Calculated properties

PBE+D3(BJ) predicts that TaMoS4 (C2/m) has a shortest center-to-vertex distance in the S coordination polyhedron of 2.416 Å and a longest S bond length in the first coordination shell of 2.455 Å.
r²SCAN+D3(BJ) predicts that realgar (arsenic(II) sulfide) (P21/c) has a shortest center-to-vertex distance in the S coordination polyhedron of 2.236 Å and a longest S bond length in the first coordination shell of 2.252 Å.
PBEsol predicts that LiFeS2O8 (C2/m) has a shortest center-to-vertex distance in the S coordination polyhedron of 1.446 Å and a longest S bond length in the first coordination shell of 1.507 Å.
PBE+D3(BJ) gives W3SnS6Se2 (Pm) a shortest center-to-vertex distance in the S coordination polyhedron of 2.389 Å and a longest S bond length in the first coordination shell of 2.569 Å.
PBE gives Ga2TeS (Ima2) (remark: doubtful) a shortest center-to-vertex distance in the S coordination polyhedron of 2.336 Å and a longest S bond length in the first coordination shell of 2.336 Å.
PBEsol predicts that NiTi2S2Se2 (Cm) has a shortest center-to-vertex distance in the S coordination polyhedron of 2.276 Å and a longest S bond length in the first coordination shell of 2.482 Å.
rev-vdW-DF2 predicts that Ge4SSe2Te (Pm) has a shortest center-to-vertex distance in the S coordination polyhedron of 2.422 Å and a longest S bond length in the first coordination shell of 2.525 Å.
PBE+D3(BJ) gives W2MoS3Se3 (Cm) a shortest center-to-vertex distance in the S coordination polyhedron of 2.404 Å and a longest S bond length in the first coordination shell of 2.418 Å.
r2SCAN predicts that Ge5S2Se3 (C2/m) has a shortest center-to-vertex distance in the S coordination polyhedron of 2.698 Å and a longest S bond length in the first coordination shell of 2.750 Å.
PBEsol predicts that CuCrOS (Pm) has a shortest center-to-vertex distance in the S coordination polyhedron of 2.275 Å and a longest S bond length in the first coordination shell of 2.671 Å.
PBE+D3(BJ) predicts that W3ReS2Se6 (Pm) has a shortest center-to-vertex distance in the S coordination polyhedron of 2.414 Å and a longest S bond length in the first coordination shell of 2.419 Å.
PBE+D3(BJ) gives HfPtS4 (P2/m) a shortest center-to-vertex distance in the S coordination polyhedron of 2.418 Å and a longest S bond length in the first coordination shell of 2.540 Å.
PBEsol predicts that InNbO2S2 (P21) has a shortest center-to-vertex distance in the S coordination polyhedron of 2.552 Å and a longest S bond length in the first coordination shell of 3.182 Å.
r2SCAN predicts that Cd4SeSTe2 (Pm) has a shortest center-to-vertex distance in the S coordination polyhedron of 2.550 Å and a longest S bond length in the first coordination shell of 2.630 Å.
PBEsol predicts that sodium bisulfide (P21/m) has a shortest center-to-vertex distance in the S coordination polyhedron of 1.366 Å and a longest S bond length in the first coordination shell of 1.366 Å.
PBEsol predicts that CuGaSSe (Cc) has a shortest center-to-vertex distance in the S coordination polyhedron of 2.252 Å and a longest S bond length in the first coordination shell of 2.312 Å.
PBEsol predicts that Mg5HgSTe2Se3 (Cm) has a shortest center-to-vertex distance in the S coordination polyhedron of 2.496 Å and a longest S bond length in the first coordination shell of 2.509 Å.